Simulation summary

Ca₂CrVO₇ [No. 8]
functional: r2SCAN+U shifted to the HSE06 gap
RI at 589 nm (vibration direction 35° from a): 1.94
index of refraction for b-polarized light (589 nm): 1.99
n at 589 nm along the indicatrix axis 47° from the crystallographic c axis: 2.03

Ag2Au5Zn [I4/mmm]
functional: r²SCAN
density of states at the Fermi level: 0.29 per eV per atom

HoScO₂Se [No. 11]
functional: HSE06
remark: 4f levels left out
calculated smallest direct gap: 3.79 eV

NiNb₂O₆ [No. 12]
functional: r2SCAN+U
mean atoms-in-molecules (AIM) charge on Ni: 1.40 e
mean atoms-in-molecules (AIM) charge on Nb: 2.89 e
mean atoms-in-molecules (AIM) charge on O: -1.20 e

C₁₀H₈ClN [No. 29]
functional: r2SCAN+rVV10
hole effective mass along the c axis: 3.0 m_e
hole mass along the b-axis: 11 m_e
hole effective mass along a: 46 m_e

Nb3SBr4Cl3 [P3m1]
functional: r2SCAN+rVV10 shifted to the HSE06 gap
calculated excess of the optical onset over the energy gap: 0.00 eV
absorption threshold for vertical transitions at α = 10 μm⁻¹: 1.88 eV
α_dir(589 nm): 7.6 per μm
theoretical maximum power conversion efficiency of a 0.5 μm thick solar cell from direct absorption: 27.5 %

KCuMnCl₆ [No. 5]
functional: r2SCAN+U+rVV10
Cu quadrupolar coupling constant CQ (absolute value): 81.6 MHz
max. NQR freq. (Cu): 40.8 MHz
Vzz(Mn): -1.88 ×10²¹ V/m²
EFG asymmetry (Mn): 0.24
Mn quadrupolar coupling constant CQ (absolute value): 15.0 MHz
max. NQR freq. (Mn): 4.45 MHz

GeSb₂Se₄ [No. 166]
functional: r2SCAN+rVV10
Vzz(Ge): 0.25 ×10²¹ V/m²
EFG asymmetry (Ge): 0.00
Ge quadrupolar coupling constant CQ (absolute value): 1.18 MHz
max. NQR freq. (Ge): 0.196 MHz
Vzz(Sb): -1.41 ×10²¹ V/m²
EFG asymmetry (Sb): 0.00

BaCaBiH [No. 129]
functional: r2SCAN+rVV10
ΔHf: -0.93 eV atom⁻¹

MnZn₃ [No. 139]
functional: r²SCAN
maximum sphere-projected spin moment: 3.62 Bohr magnetons
lab value: MnZn3 (α): ordered moment 2.5 μB (for Mn, neutron diffraction)

Ti₅PdZn₄ [No. 47]
functional: r²SCAN
mean atoms-in-molecules (AIM) charge on Ti: 1.05 e
mean atoms-in-molecules (AIM) charge on Pd: -1.42 e
mean atoms-in-molecules (AIM) charge on Zn: -0.96 e

C6H7N2NaO6 [P-1]
functional: r2SCAN+rVV10 shifted to the HSE06 gap
long-wavelength limit of the optical refractive index n∞: 1.65
optical permittivity ε_opt: 2.73
n(589 nm): 1.68
double refraction at long wavelengths: 0.266
Δn at 589 nm: 0.294
Abbe coefficient: 30

Ca₂Ir₂InAl₃ [No. 8]
functional: r²SCAN
ρλ along the worst axis: 39.9 ×10⁻¹⁶ Ω m²

Li₂B₂Se₅ [No. 15]
functional: r²SCAN
B quadrupolar coupling constant CQ (absolute value): 0.215 MHz
max. NQR freq. (B): 0.116 MHz

InCrBr3 [P21/c]
functional: r2SCAN+U+rVV10
Cr quadrupolar coupling constant CQ (absolute value): 20.7 MHz
max. NQR freq. (Cr): 10.3 MHz

ordered Mg₀.₇Zn₀.₃ [No. 186]
functional: r²SCAN
real part of the relative permittivity at 633 nm: -30
ε2 at 633 nm: 20